compound  symmetry  system  method  remark  result
trigonal AuCuSn2 intermetallic  P3m1  Ag incorporated on the Cu sublattice (site 3 of 3), 1 of 9 replaced  WC  -  DOS near E_F (about ±0.4 eV) 0.325 states/eV per atom
trigonal cadmium zinc oxide CdZnO2  P3m1  N incorporated on the O sublattice (next to 1 Cd and 3 Zn), 1 of 18 replaced  PBE+D3(BJ)  -  net spin magnetization integrated over the cell 0.916 μ_B; largest local magnetic moment (spin contribution) 0.410 μ_B
Ga2AlPAs2  I-4m2  (100) surface, 4.0 Å film  PBE+D3  doubtful: it includes the strain energy of another functional's geometry  surface formation energy 0.71 J/m2
(001) tetragonal scandium niobium oxide ScNbO4 surface  I4_1/a  5.3 Å thick  DFT-r2SCAN  doubtful: it includes the strain energy of another functional's geometry  surface formation energy 0.86 J/m2